Calculated properties

With PBE+D3(BJ), we obtain for the point defect Sb_Se in Se2 Zr1 in P-3m1 (under +0.75% of biaxial strain in the (0001) plane, 1 in 18) (remark: doubtful) a substitution energy E_sub of 2.24 eV.
With revPBE, we obtain for an As3 P1 Ta2(010) slab in Cm (10.0 Å film) (remark: doubtful: it includes the strain energy of another functional's geometry) a specific surface energy of 1.60 J m-2.
Calculations on a sheet of In2 S1 Se1 in Pm (2 layers) with hybrid DFT (HSE06) yield a computed lowest direct bandgap of 2.104 eV.
With DFT-PBEsol, we obtain for Li1 Pd2 Sb1 in Fm-3m a density of states N(E) averaged over approximately EF ± 0.4 eV of 0.442 states/eV per atom.
With DFT-PBEsol, we obtain for a Mo1 Os1(11-20) slab in P-6m2 (5.5 Å film) a WF of 4.55 eV.
With MACE-MPA-0+D3(BJ) (machine-learned potential), we obtain for Ga3 In9 S2 Se9 Te1 in P31m a compression modulus of 27 GPa.
With DFT-PBE, we obtain for a Hf1 Si4 Ti1(010) slab in Amm2 (5.4 Å film) a specific surface energy of 2.01 J m-2.
With DFT (r2SCAN), we obtain for S substituting for P (site 3 of 6) in Ga2AlP3 in P3m1 (5.56% S) (remark: doubtful) a total spin magnetic moment of the cell of 0.000 μB and a largest local spin magnetic moment μ_spin of 0.000 μB.